Calculated properties

PET-OMAD-S (machine-learned potential) predicts that ordered Ge0.25Si0.75 (Cmcm) has a V/N of 20.6 Å^3/atom. PBEsol gives rhombohedral lanthanum aluminum oxide (R-3c) (shear strain of +0.75% between the [1-100] and [11-20] directions) a static dielectric constant of 26.9. As measured, unstrained LaAlO3 (perovskite, R-3c) has a static permittivity of 23. vdW-DF3-opt2 gives ε-indium(II) selenide a minimum optical phonon frequency ω_min at the Γ point (imaginary modes negative) of 18.77 1/cm. r2SCAN gives Au5Ir2 (C2/m) a theoretical band gap E_g of 0.00 eV.